DFT results

- single Rh adatom at an In-substituted A-type step of Rh(111), with every second edge atom replaced by In: transition-state theory on PBEsol (remark: the same calculation in r2SCAN+rVV10 missed its lab check on barriers; the added element's arrangement is assumed) per-path rate constant for adatom hopping on the terrace at 25 °C 4.2e+09 s⁻¹, per-path rate constant for adatom hopping on the terrace at 100 °C 1.5e+10 s⁻¹, per-path rate constant for adatom hopping on the terrace at 250 °C 6.2e+10 s⁻¹